Simulation summary

compound & space group & system & method & remark & result \\
\hline
ScGeTe & - & (100) slab, around 10 Å in thickness, indices relative to the ordered structure's axes, outermost Te exchanged for Se & hybrid DFT (HSE06) & - & calculated E$_{gap}$ 0.00 eV \\
trigonal HgCd$_7$Se$_7$Te & P3m1 & - & DFT (PBEsol) & - & heat of formation -0.49 eV per atom \\
K3ScTa2O9 & P-3m1 & - & hybrid DFT (HSE06) & - & D(E) averaged from about 0.4 eV below to about 0.4 eV above E$_F$ 0.444 states/eV per atom \\
tetragonal AgDyTe$_2$ & P-42$_1$m & - & DFT (PBEsol) & - & spin polarisation near the Fermi level -90.02 %; maximum local spin moment 4.715 μB \\
tetragonal SnSTe & I4$_1$md & neutral point defect Te$_{\mathrm{Sn}}$, 24-atom supercell, elemental reference states & hybrid DFT (HSE06) & doubtful: it includes the strain energy of another functional's geometry & defect formation energy 0.79 eV \\
tetragonal RbCsBrI & P4/mmm & - & SevenNet-0 (machine-learned potential) & - & bulk elastic modulus 11 GPa \\
ZrSn4S6Se4 & P3m1 & N substituting for S (site 4 of 6), 1 in 18 & DFT (LDA) & - & total magnetization of the cell 0.995 μB; maximum local spin moment 0.829 μB \\
rhombohedral La$_2$PTe & R3m & - & DFT (PBEsol) & - & V/N 29.7 Å3/atom \\
tetragonal GaIn$_4$As$_2$Sb$_3$(100) slab & I-4m2 & 8.9 Å thick film & r2SCAN+D3(BJ) & - & electron affinity 4.04 eV \\
α-iron disilicide & - & point defect Rh$_{\mathrm{Si}}$, 1 of 16 replaced & AM05 & - & D(E) averaged from about 0.4 eV below to about 0.4 eV above E$_F$ 0.433 states/eV per atom \\
shandite-type Sn$_2$Co$_3$Se$_2$ & - & neutral point defect Vac$_{\mathrm{Co}}$, calculated in a cell of 28 atoms & hybrid DFT (HSE06) & - & D(E) averaged from about 0.4 eV below to about 0.4 eV above E$_F$ 0.136 states/eV per atom; spin polarisation near the Fermi level 44.49 %; maximum local spin moment 1.806 μB \\
trigonal Hf$_2$VS$_6$ & P-31m & - & DFT (LDA) & - & magnetization M 0.11 μB/atom \\